Task: estimate the DFT-HSE06 result for a (100)-oriented surface of YRhAu$_{2}$ (space group I4/mmm, #139) (film 6.0 angstroms in thickness).
Answer: work function 4.13 eV

Task: estimate the PET-OMat-S (machine-learned potential) result for $\mathrm{Mn_{Mo}}$ in beta-MoB$_{2}$ (space group R$\bar{3}$m, #166) (substituted fraction x = 1/8).
Answer: substitution energy E$_{sub}$ 0.69 eV